| compound | space group | system | theory | result |
|---|---|---|---|---|
| HfSnSe2Te2 | P-3m1, No. 164 | neutral Te on the Sn site (Te(Sn)), supercell of 24 atoms | MS-B86bl | N(E) within ~0.4 eV of E_F 0.170 states/eV per atom |
| Pt2CuAl | I4/mmm | - | DFT (r2SCAN) | N(E) within ~0.4 eV of E_F 0.241 states/eV per atom |
| Y2Pt3PdGa4 intermetallic | C222, No. 21 | Zn at the Ga position (Zn(Ga)) (site 2 of 3), sublattice concentration 1/12 | DFT (r2SCAN) | N(E) within ~0.4 eV of E_F 0.510 states/eV per atom |
| barium strontium ruthenium oxide BaSrRu2O6 | I-42m, No. 121 | Sb at the Ru position (Sb(Ru)), sublattice concentration 1/6 | optB88-vdW | N(E) within ~0.4 eV of E_F 0.547 states/eV per atom; spin polarisation near the Fermi level -6.34 %; cell spin magnetic moment 6.076 Bohr magnetons; maximum site-projected spin moment 0.958 Bohr magnetons |
| MoAl5 | R-3c | Bi substituting for Mo, 1 in 8 | OFR2 | N(E) within ~0.4 eV of E_F 0.361 states/eV per atom |
| lead tin ruthenium oxide PbSnRu2O6 | R3, No. 146 | - | DFT (r2SCAN) | N(E) within ~0.4 eV of E_F 0.423 states/eV per atom; spin polarisation near the Fermi level -74.15 %; maximum site-projected spin moment 0.728 Bohr magnetons |
| SrMg6Ga2 intermetallic | P4/mmm, No. 123 | Cd at the Mg position (Cd(Mg)) (site 1 of 3), sublattice concentration 1/24 | hybrid DFT (HSE06) | N(E) within ~0.4 eV of E_F 0.329 states/eV per atom |
| zirconium zinc oxide Zr4ZnO2 | P2_1/m, No. 11 | neutral Zr-site vacancy (V(Zr)) (3-fold site), supercell of 28 atoms | HSEsol | N(E) within ~0.4 eV of E_F 0.361 states/eV per atom |
| HfCr3C2N2 | P-1, No. 2 | - | DFT (r2SCAN) | N(E) within ~0.4 eV of E_F 0.494 states/eV per atom |
| CaMgGa2 intermetallic | P4/mmm, No. 123 | - | HSE12 | N(E) within ~0.4 eV of E_F 0.260 states/eV per atom |
| lanthanum telluride La3Te4 | I-43d, No. 220 | neutral He at an interstitial site (He(i)), supercell of 28 atoms | HSE03 | N(E) within ~0.4 eV of E_F 0.626 states/eV per atom |
| ScPd2AgGa2 intermetallic | P-3m1, No. 164 | - | mBEEF | N(E) within ~0.4 eV of E_F 0.414 states/eV per atom |
| Sr3Ca4Zn intermetallic | P4/mmm, No. 123 | neutral Ca on the Sr site (Ca(Sr)) (site 2 of 2), supercell of 32 atoms | BEEF-vdW | N(E) within ~0.4 eV of E_F 1.205 states/eV per atom |
| Mg2Pd8Zn intermetallic | P4/mmm, No. 123 | - | r2SCAN+SOC | N(E) within ~0.4 eV of E_F 0.686 states/eV per atom |
| TaSi7C8 | Cm, No. 8 | neutral Si-site vacancy (V(Si)) (site 6 of 7), supercell of 32 atoms | HSEsol | N(E) within ~0.4 eV of E_F 0.128 states/eV per atom |
| MgAu6 intermetallic | P4/mmm, No. 123 | - | r2SCAN+SOC | N(E) within ~0.4 eV of E_F 0.277 states/eV per atom |